Computed values

ωB97X-D3(BJ) predicts that the gas-phase reaction HfCpCl3 + Si(OH)(CH3)(OSiH3)2 → Hf(OSi(CH3)(OSiH3)2)Cl3 + CpH (second reactant: a molecular model of a silanol beside a methyl; surface modeled: a low-k organosilicate) (remark: another of the model's groups binds in the highest saddle, which may lie too low) has an activation entropy at 298 K and 1 bar (from separated reactants, singlet path) of -244.2 J/(mol K) and a zero-point contribution to the activation enthalpy (from separated reactants, singlet path) of -7.1 kJ/mol.
ωB97X-D3(BJ) predicts that the gas-phase reaction Zn(CH3)2 + HCl → Zn(CH3)Cl + CH4 has an activation entropy at 298 K and 1 bar (from separated reactants, singlet path) of -125.4 J/(mol K) and a zero-point contribution to the activation enthalpy (from separated reactants, singlet path) of 0.4 kJ/mol.
ωB97X-D3(BJ) predicts that the gas-phase protolysis Ir(CH2CHCH2)(CO)3 + N2H4 → Ir(NH2NH)(CO)3 + CH3CHCH2 has an activation entropy at 298 K and 1 bar (from separated reactants, singlet path) of -171.0 J/(mol K) and a zero-point contribution to the activation enthalpy (from separated reactants, singlet path) of -7.2 kJ/mol.
ωB97X-D3(BJ) predicts that the gas-phase insertion pathway from SiCl4 + SiH2 to SiH2ClSiCl3 has an activation entropy at 298 K and 1 bar (from separated reactants, singlet path) of -143.7 J/(mol K) and a zero-point contribution to the activation enthalpy (from separated reactants, singlet path) of 9.4 kJ/mol.
ωB97X-D3(BJ) predicts that the bimolecular gas-phase exchange GeCl4 + BH3 → GeHCl3 + BH2Cl has an activation entropy at 298 K and 1 bar (from separated reactants, singlet path) of -136.0 J/(mol K) and a zero-point contribution to the activation enthalpy (from separated reactants, singlet path) of 13.2 kJ/mol.
ωB97X-D3(BJ) predicts that the formation of Ni(CH3N(CH3)CHCH(CH3)O)(dmap) and H2 from Ni(dmap)2 and atomic hydrogen by gas-phase abstraction (dmap: 1-dimethylamino-2-propoxide) (remark: spin-contaminated) has an activation entropy at 298 K and 1 bar (from separated reactants, doublet path) of -87.8 J/(mol K) and a zero-point contribution to the activation enthalpy (from separated reactants, doublet path) of -6.5 kJ/mol.
ωB97X-D3(BJ) gives SiCl4 + SiH3 → SiCl3 + SiH3Cl (abstraction, gas phase) an activation entropy at 298 K and 1 bar (from separated reactants, doublet path) of -109.1 J/(mol K) and a zero-point contribution to the activation enthalpy (from separated reactants, doublet path) of 2.9 kJ/mol.
ωB97X-D3(BJ) predicts that the protonolysis reaction TiF4 + HN(CH3)2 → Ti(N(CH3)2)F3 + HF in the gas phase has an activation entropy at 298 K and 1 bar (from separated reactants, singlet path) of -150.1 J/(mol K) and a zero-point contribution to the activation enthalpy (from separated reactants, singlet path) of -2.6 kJ/mol.